Calculated properties

At the r²SCAN+rVV10 level, the reaction [C4H9S]* + AlCl3 → Cl* + [C4H9S]AlCl2* at a full inhibitor layer of butanethiol (bound by BuSH → C4H9S* + ½ H2; 5.9 per nm²), less one molecule per cell, on bare Mo(110) (1.54 nm² cell) shows an Al–S distance between the reacting atoms in the transition state of 3.46 Å, an Al–Cl distance between the reacting atoms in the transition state of 2.30 Å, a Cl–Mo distance between the reacting atoms in the transition state of 2.99 Å and a S–Mo distance between the reacting atoms in the transition state of 2.47 Å.